Calculated properties

r²SCAN predicts that monoclinic (P21/c) ZrO2 with Ba on 3.12% of the cation sites and compensating vacancies on 1.56% of the O sites (clamped to the polar phase's (001) plane at 0% biaxial strain, in its own lowest orientation, one quasi-random Zr31BaO63 cell) (remark: not checked against measurements) has an energy relative to the polar orthorhombic Pca2_1 film of -29.4 meV per formula unit.
HSE06 ΔSCF on r²SCAN+rVV10 geometries gives a surface Ga atom (bonded to 3 O, and to N of the adsorbate; 1.2 Å below the adsorbate-free surface's top heavy atom) beside the adsorbed product of the step O-Zr(NEtMe)3* + H2O → O-Zr(NEtMe)2(OH)* + HNEtMe (earlier: Zr(NEtMe)4 binds at O-H and loses NEtMe as HNEtMe) on a-InGaZnO4 (6.9 OH/nm²) (surface concentration Γ = 0.86 nm⁻²) (remark: its lab check passed, but had no case like this; one small patch, and a learned potential made the glass; the surface is metastable, as it has a lower form; the product may have lower forms) a binding energy offset of the gallium 2p3/2 photoemission peak from the substrate's own peak of 0.34 eV.
r²SCAN+rVV10 predicts that B-substituted wurtzite Ga0.75Sc0.25N (4.17% cation-site substitution) (fully relaxed, one Ga34Sc12B2N48 SQS, lowest unconstrained polarization switching pathway found for 48 f.u.) has a saddle-point volume per cation site of 23.81 Å³, an axial ratio c/a at the transition state of 1.578 and a calculated E_gap (at the transition state) of 2.62 eV.
LAK on r²SCAN geometries predicts that an O atom (neighbours Zn at 1.96 Å (which has 4 O), In at 2.18 Å (6 O), In at 2.26 Å (6 O), In at 2.38 Å (6 O); 3.27 Å from the defect) at an O vacancy (charge 0; the missing O was bonded to 1 In and 3 Zn; nearest metals Zn at 1.8 Å, Zn at 1.8 Å, Zn at 1.8 Å, In at 2.2 Å and Zn at 3.1 Å) in amorphous indium zinc oxide with an atomic In:Zn ratio of 1:3 (remark: such values missed their lab check; a learned potential made the glass; includes a lasting rearrangement of the glass) has a C_Q(¹⁷O) of 2.08 MHz and an electric field gradient asymmetry parameter of 0.23.
rev-vdW-DF2 predicts that the reaction CH3CHCH* → CH3CCH* + H* on Co/Si-terminated CoSi(100) (remark: this method missed its lab check; a much lower path may exist) has an activation barrier relative to the adsorbed reactant of 1.35 eV.
r²SCAN with a full core hole gives an O atom (neighbours In at 2.11 Å (which has 5 O), In at 2.14 Å (6 O), In at 2.18 Å (5 O); 2.56 Å from the defect) at an O vacancy (charge +2; the missing O was bonded to 1 In, 2 Ga and 1 Zn; nearest metals In at 2.2 Å, Ga at 2.2 Å, Ga at 2.4 Å, Zn at 3.1 Å and Ga at 3.2 Å) in amorphous 4:2:3 indium-gallium-zinc oxide (1 eV broadening, energies calibrated against the measured ZnO peak) (remark: not checked against measurements; a learned potential made the glass; the structure isn't a minimum in HSE06) a X-ray absorption cross-section σ at O K-edge peak 1 of 2 of 1.23 Mb and a cross section at the 2nd of 2 maxima in the O K-edge NEXAFS of 0.80 Mb.
r²SCAN on HSE06 geometries gives a Fe interstitial (Fe_i) in alpha-Al2O3 (charge 0, spin 1, about S6 symmetry, nucleus: Al with 6 O at 1.84 to 1.98 Å, 3.68 Å from the atom with the most spin, mean of 6 alike) a quadrupole coupling constant CQ(²⁷Al) of -3.23 MHz and a site spin magnetisation (Voronoi-cell integration) of 0.002 electrons.
transition-state theory on rev-vdW-DF2//r²SCAN+rVV10 predicts that HfCl4 adsorbed on a full inhibitor layer of bis(dimethylamino)dimethylsilane (bound by SiMe2(NMe2)2 + H* → SiC4H12N* + C2H7N; 1.9 per nm²) on native-oxide model for ruthenium consisting of a disordered RuO2 layer on Ru(0001) with 3.8 OH per square nanometre (in-plane cell area 1.57 nm², pressure of the gas 10 Pa) (remark: not checked against measurements; its electronic state is in doubt; one patch of a glass that a learned potential made; with estimated vibrations) has a common logarithm of the fraction of sites occupied by the intact molecule at equilibrium at 250 °C, disregarding reactions of -10.7.
HSE06 (relaxed in HSE06) gives holes self-trapped as a peroxide in the +2 charge state in amorphous indium zinc oxide (In:Zn atomic ratio 1:2) (averaged over sites at the valence band maximum) (remark: a learned potential made the glass; not checked against measurements, and a related check on crystals missed) an effective correlation energy U of -0.65 eV.
HSE predicts that wurtzite GaN with Ca on 12.5% of the cation sites and Hf on 12.5% of the cation sites (stress-free, one quasi-random Ga36Ca6Hf6N48 cell) (remark: not checked against measurements) has a unit-cell parameter a of 3.319 Å and a lattice parameter c of 5.258 Å.
r²SCAN predicts that an O atom (bonded to 2 In and 2 Zn at 1.96 to 2.26 Å) in amorphous 3:1:2 indium-gallium-zinc oxide (quenched sample no. 4, free of defects) (remark: such values missed their lab check; a learned potential made the glass) has a C_Q(¹⁷O) of -2.70 MHz and an electric field gradient asymmetry parameter of 0.44.
ωB97M-V//ωB97X-D3(BJ) predicts that Os–I bond cleavage on electron attachment to gas-phase OsI giving I⁻ and neutral Os (remark: not checked against measurements; includes a large, rough spin-orbit shift) has a thermochemical threshold Eth(0 K) of -0.60 eV.
ωB97X-D3(BJ) gives the gas-phase addition reaction of MoO2Cl2 with HCHO giving Mo(HCOO)(OH)Cl2 a q_Hirshfeld(Mo) in the product of 0.73 e and a q_Hirshfeld(C) in the product of 0.20 e.
LAK + defect scattering theory gives substitutional O (O_Si) in the off-centre configuration in HfSi2 [Cmcm, No. 63] (Si site, Wyckoff 4c, nearest neighbor Si, dNN = 2.39 Å) (remark: not checked against measurements) a Δρ0,avg/c in the dilute limit of 44.6 μΩ cm per at.%.
rev-vdW-DF2 predicts that BH2Br adsorbed on Mo(110) (remark: some starts fell apart, so it may be short-lived) has a shortest B–Mo bond length between adsorbate and surface of 2.28 Å, a shortest H–Mo bond length between adsorbate and surface of 1.97 Å, a shortest Br–Mo bond length between adsorbate and surface of 2.66 Å, a maximum B-H bond length within the adsorbate of 1.28 Å and a length of the B–Br bond in the adsorbed state of 2.08 Å.
rev-vdW-DF2//r²SCAN+rVV10 predicts that the ligand transfer F* + Al(CH3)3 → CH3* + AlF(CH3)2, which hands CH3 to the added Zr atom (originally bonded to 6 F) on β-ZrF4(100) slab with one ZrF4 unit added (simulation cell with a 1.54 nm² cross-section parallel to the surface) (remark: not checked against measurements) has an E_ads of the reactant prior to reaction (more negative = stronger binding) of -1.05 eV, a ΔE from separated reactants to adsorbed products, prior to desorption of -1.34 eV and a ΔE_rxn (separated reactants → separated products, lowest-energy surface configuration found) of 0.26 eV.